Within DFT (r2SCAN), hexagonal Ba2CeO4 (space group P-62m) is found to have a formation energy of -3.23 eV per atom. Within hybrid DFT (HSE06), LiGa2SnSb (space group R3m) (remark: without spin-orbit coupling) is found to have a calculated band gap of 0.13 eV. Within hybrid DFT (HSE06), Ba6SrCa2Al6O18 (space group R-3m) is found to have a calculated least direct gap of 5.34 eV. Within r2SCAN+U with independent particles and HSE06's gap, monoclinic Cu2FeRhO4 (space group P2/m) (gap: HSE06, wavelength: 193, thickness: 500) is found to have a spread of the onset of absorption between polarisations of 0.07 eV, an absorption coefficient at 193 nm of 68.79 per μm, a limiting solar efficiency of a film 500 nm thick of 16.7 % and an electronic permittivity by independent particles of 7.33.